Calculated properties

formula & symmetry & case & method & remark & result \\
\hline
substrate-free ZrO$_2$ film with a thickness of 8 cation layers, cut parallel to the (011) plane of the polar Pca21 crystal & - & polar axis c, with 1 × (O replaced by N on the positive face and H⁺ added on the negative face) per 38 Å² cell & r2SCAN on r2SCAN+rVV10 geometries & not checked against measurements & surface energy γ (mean of both faces, relative to the crystal and free NH3 and H2O at 0 K) 1.80 J/m²; formation energy relative to bulk monoclinic P21/c and gas-phase NH$_3$ and H$_2$O at 0 K 582.0 meV per cation; energy of the parent bulk crystal relative to the bulk monoclinic (P21/c) phase 50.0 meV per cation \\
O_i in amorphous InGaZnO$_4$ & - & at a site where it rests at charge 0 as a peroxide ion, with O bonded to Ga at 1.91 Å, In at 2.63 Å, and O bonded to In at 2.17 Å, In at 2.24 Å, Fermi level at the conduction band minimum, against ½O2 & HSE06 (relaxed in HSE06) & a learned potential made the glass; not checked against measurements, and a related check on crystals missed; one site in one model; includes a lasting rearrangement of the glass & formation energy in charge state -2 -1.39 eV \\
amorphous HfO$_2$ with 6.7 OH per 100 Å² of surface & - & reaction Hf(NEtMe)4 → HfC12H32N4(H)* (in which the surface's O-H bond parts, with what it took from the surface in brackets; Hf(NEtMe)4 = tetrakis(ethylmethylamido)hafnium) at a full inhibitor layer of aniline (bound by aniline + OH* → C6H6N* + H2O; 4.2 per nm²), 1.19 nm² cell, gas at 10 Pa & transition-state theory on HSE06-D3(BJ)//r2SCAN+rVV10 & not checked against measurements; a product has no bond to the surface, and might desorb; a surface atom is drawn up, over an unknown barrier; an unconfirmed saddle; crowded by its periodic images; one patch of a glass that a learned potential made; the product can fall back, so it assumes a further step that takes 1 s; with estimated vibrations & log10(r$_{net}$ / s⁻¹) per site at 150 °C, competing reactions neglected -31.5; log10(r$_{net}$ / s⁻¹) per site at 250 °C, competing reactions neglected -29.4; log10(r$_{net}$ / s⁻¹) per site at 350 °C, competing reactions neglected -27.9 \\
CH$_2$CH(ads) → CH$_2$C(ads) + H(ads) on Si-terminated PtSi(011) (axes b < a < c) & - & - & r2SCAN+rVV10//rev-vdW-DF2 & not checked against measurements; the surface itself rearranges & ΔE$_{rxn}$ (species adsorbed separately) 0.73 eV \\
ZnO & - & P substituting for Zn ($\mathrm{P_{Zn}}$), charge +3, no free-carrier scattering, 1e20 defects/cm³ & PBEsol (partly with r2SCAN force constants) + T-matrix and Boltzmann transport & the same calculation in r2SCAN missed its lab check on dopants that give free carriers; the defect's scattering is probably a little low & mean defect scattering rate of 1.5 THz phonons 10 ns⁻¹; mean defect scattering rate of 2 THz phonons 160 ns⁻¹; mean defect scattering rate of 3 THz phonons 130 ns⁻¹; mean defect scattering rate of 4 THz phonons 120 ns⁻¹ \\
bare Mo(110) & - & hexanethiol adsorbed, 1.12 nm² cell & optB88-vdW//r2SCAN+rVV10 & not checked against measurements & molecular E$_{ads}$, negative for exothermic adsorption -2.06 eV \\
gas-phase dissociation SiH3(dmae) → SiH3 + dmae & - & dmae: 2-dimethylaminoethoxo & B2GP-PLYP-D3(BJ)//ωB97X-D3(BJ) & not checked against measurements & bond dissociation energy D_0 4.79 eV \\
MoCl5 adsorbed on Si(100)-(2×1), with one OH and one H on each dimer, and every OH on the same side of the row & - & coverage 0.85 per nm², intact & RPBE-D3//r2SCAN+rVV10 & not checked against measurements; the gap nearly closes, so it's sensitive to the cell and method & adsorption energy (negative if bound) -1.14 eV \\
rearranged form of bare β-Ga2O3(010), after replacing 5.1 O per nm² by 2 Cl each & - & reaction O(surface) + 2 HCl(g) → 2 Cl(surface) + H2O(g), 1.37 nm² cell & HSE06//r2SCAN+rVV10 & not checked against measurements; a rebuilt layer, which a real surface needn't reach & average reaction energy from zero to this coverage -1.65 eV; average reaction energy from 2.9 per nm² to this coverage -1.03 eV \\
In$_2$O$_3$ (amorphous) & - & O atom (bonded to 3 In; 3.00 Å from the defect) at an O vacancy (charge 0; the missing O was bonded to 4 In; nearest metals In at 2.0 Å, In at 2.0 Å, In at 2.4 Å, In at 2.7 Å and In at 4.0 Å) & LAK on r2SCAN geometries & such values missed their lab check; a learned potential made the glass; it may ionize in a larger cell & ¹⁷O quadrupole coupling constant (C_Q) 5.79 MHz \\
reaction Ti(N(CH3)2)2(HCl)(NH2)Cl* → Ti(N(CH3)2)2(NH2)Cl* + HCl* on N/Ti-terminated TiN(100) & - & - & r2SCAN+rVV10//rev-vdW-DF2 & the same calculation in rev-vdW-DF2 missed its lab check; freeing the products takes more than this barrier; only an estimate, as no saddle converged; a reactant or product has no intact minimum & E$_{TS}$ − E$_{IS}$, with the adsorbed reactant as initial state 0.21 eV \\
YAG (Al$_5$Y$_3$O$_{12}$) & Ia$\bar{3}$d & W substituting for Y ($\mathrm{W_{Y}}$) & r2SCAN with HSE06 band edges & - & zero-phonon line for electron capture in charge state +2 3.30 eV; E$_{rel}$ (e⁻ capture at q = +2) 1.20 eV; ⟨ħω⟩ (e⁻ capture, initial q = +2) 69 meV; HR factor S, lower limit (e⁻ capture, charge state +2) 17.5; classical activation energy for non-radiative electron capture by a centre of charge +2 0.92 eV; emission bandwidth at room temperature for electron capture by a center of charge +2 0.72 eV \\